compound & space group & case & method & remark & result & experimental value \\
\hline
SrPtAs & P-6m2, hexagonal & - & AM05 & - & energy of formation -0.97 eV per atom & - \\
perovskite KTaO3 & - & +2% uniaxial strain along [111], other dimensions held & HSE06 & - & calculated band gap 3.42 eV & unstrained KTaO3 (perovskite, Pm-3m): band gap = 3.5 eV \\
Sr2MgSb2 & Cmc2_1, orthorhombic & -0.8% uniaxial strain along [001] & PET-MAD-S 1.6 (machine-learned potential) & without LO-TO splitting & top optical phonon 254 cm⁻¹ & - \\
Hf3ZrSn2 & P-4m2, tetragonal & -1% biaxial strain in the (001) plane & PET-OMat-S (machine-learned potential) & - & lowest optical phonon at the zone centre (negative if imaginary) 59.46 cm⁻¹ & - \\
Ba2CdB2O6 & C2/m, monoclinic & +3% uniaxial strain along [010] & r2SCAN & - & energy relative to the unstrained cell 5.943 meV/atom; uniaxial stress, positive in tension 4.615 GPa & - \\
Cd3Zn4Se7 & R3m & - & r2SCAN & without LO-TO splitting & top optical phonon 239 cm⁻¹ & - \\
HfSnS2Te2 & P3m1, trigonal & - & PET-MAD-S 1.6 (machine-learned potential) & doubtful: it includes the strain energy of another functional's geometry & energy of formation -0.82 eV per atom & - \\
Ti2Pb & P63/mmc & - & PBEsol & - & elastic constant C44 44.12 GPa; Poisson's ratio (Hill average) 0.303; longitudinal speed of sound in a polycrystal 4.529 km/s; transverse speed of sound in a polycrystal 2.408 km/s; elastic Debye temperature 302.8 K & - \\